- Tl<sub>3</sub>UNp<sub>2</sub>Te<sub>6</sub> in No. 12: r2SCAN+rVV10 saturation magnetisation μ_0M_s 0.30 T
- Fe<sub>8</sub>Al<sub>2</sub>Si in No. 12: r2SCAN meta-GGA saturation magnetisation μ_0M_s 1.74 T, spin polarization ratio at the Fermi level -37 %
- FeGa<sub>2</sub>SnO<sub>6</sub> in No. 1: r2SCAN+U saturation magnetisation μ_0M_s 0.44 T
- LaCe3O4Br4 in Amm2: r2SCAN+rVV10 saturation magnetisation μ_0M_s 0.14 T
- Sr<sub>2</sub>NiAgAs<sub>2</sub> in No. 187: r2SCAN meta-GGA saturation magnetisation μ_0M_s 0.012 T, spin polarization ratio at the Fermi level -49 %
- K<sub>2</sub>BaRuO<sub>4</sub> in No. 119: r2SCAN meta-GGA saturation magnetisation μ_0M_s 0.17 T
- Co<sub>2</sub>MnAl in No. 123: r2SCAN meta-GGA saturation magnetisation μ_0M_s 1.05 T, spin polarization ratio at the Fermi level 60 %; vs measured: Co2MnAl (Fm-3m): saturation magnetisation = 0.988 T (bulk)
- CrPa<sub>8</sub>S<sub>17</sub> in No. 12: r2SCAN meta-GGA saturation magnetisation μ_0M_s 0.24 T, spin polarization ratio at the Fermi level 100 %
- Y6IrBi2 in P-62m: r2SCAN+rVV10 saturation magnetisation μ_0M_s 0.15 T, spin polarization ratio at the Fermi level 22 %
- Mg3Ni2Ir3B in P-62m: r2SCAN meta-GGA saturation magnetisation μ_0M_s 0.14 T, spin polarization ratio at the Fermi level -31 %
- Ca<sub>3</sub>La<sub>2</sub>Sb<sub>3</sub>O<sub>14</sub> in No. 12: r2SCAN meta-GGA saturation magnetisation μ_0M_s 0.039 T, spin polarization ratio at the Fermi level -96 %
- Y<sub>3</sub>NiZn<sub>3</sub> in No. 44: r2SCAN meta-GGA saturation magnetisation μ_0M_s 0.036 T, spin polarization ratio at the Fermi level 3 %
- Ni<sub>5</sub>Cu<sub>7</sub> in No. 65: r2SCAN meta-GGA saturation magnetisation μ_0M_s 0.20 T, spin polarization ratio at the Fermi level -49 %
- YZrRu<sub>6</sub>B<sub>4</sub> in No. 47: r2SCAN meta-GGA saturation magnetisation μ_0M_s 0.010 T, spin polarization ratio at the Fermi level 3 %
- Y<sub>6</sub>Cu<sub>11</sub>O<sub>24</sub> in No. 2: r2SCAN meta-GGA saturation magnetisation μ_0M_s 0.077 T
- Ti12Al3Ge in Pmmm: r2SCAN meta-GGA saturation magnetisation μ_0M_s 0.031 T, spin polarization ratio at the Fermi level 4 %
- TiCoNi<sub>2</sub> in No. 123: r2SCAN meta-GGA saturation magnetisation μ_0M_s 0.22 T, spin polarization ratio at the Fermi level -87 %
- MgMnCl4 in R-3m: r2SCAN+U+rVV10 saturation magnetisation μ_0M_s 0.43 T
- Cu<sub>3</sub>Mn<sub>3</sub>O<sub>8</sub> in No. 96: r2SCAN+U saturation magnetisation μ_0M_s 0.65 T
- Ca<sub>2</sub>YMg<sub>2</sub> in No. 65: r2SCAN meta-GGA saturation magnetisation μ_0M_s 0.025 T, spin polarization ratio at the Fermi level -7 %
- Cs<sub>2</sub>AmF<sub>6</sub> in No. 164: r2SCAN meta-GGA saturation magnetisation μ_0M_s 0.31 T
- Ni2PtUO8 in Cmmm: r2SCAN+U saturation magnetisation μ_0M_s 0.34 T, spin polarization ratio at the Fermi level 100 %
- Ba7Rh(BO3)6 in R-3: r2SCAN meta-GGA saturation magnetisation μ_0M_s 0.025 T
- K<sub>2</sub>ZnPu<sub>3</sub>O<sub>12</sub> in No. 2: r2SCAN+U saturation magnetisation μ_0M_s 0.076 T